Calculated properties

r2SCAN meta-GGA predicts that Y3Rh2PtSn3 (P-62m) has an E_form of -1.00 eV per atom.
r2SCAN meta-GGA gives In₂Cu (C2/c, No. 15) a CIELAB lightness L* of 92, an a* value of -2, a colour coordinate b* of 1 and a CIE 1976 a,b chroma of 2.
r²SCAN+rVV10 gives FeTb₇I₁₂ (R-3, No. 148) (remark: 4f levels left out) an E_above_hull of 0.0 meV atom⁻¹, a ρ_calc of 6.14 g/cm3 and a net magnetic moment excluding 4f moments of 1 μB per formula unit.
r2SCAN meta-GGA gives Al₉Fe₃Mg (C2/m, No. 12) a magnetization of 0.29 T and a spin polarization ratio at the Fermi level of -26 %.
r2SCAN meta-GGA gives AlHo (Pbcm, No. 57) a smallest aluminum–aluminum separation d_min of 2.71 Å and a shortest Ho–Al distance of 3.03 Å.
r2SCAN meta-GGA predicts that Ba3Lu2O5S (P4/mmm) has a S quadrupolar coupling constant C_Q (absolute value) of 4.82 MHz and a highest nuclear quadrupole resonance frequency of sulfur of 2.41 MHz.
r2SCAN meta-GGA predicts that In₃Au₂Sr₂ (C2/m, No. 12) has a Sr 4d PDOS at E_F (states/eV/Sr atom) of 0.56, an Au 5d PDOS at E_F (states/eV/Au atom) of 0.099, an In 5s PDOS at E_F (states/eV/In atom) of 0.068 and an In 5p PDOS at E_F (states/eV/In atom) of 0.56.
r²SCAN+rVV10 predicts that Bi₄Y₃Ca (P2/c, No. 13) has a Fermi-level density of states g(E_F) in the presence of SOC of 0.31 per eV per atom.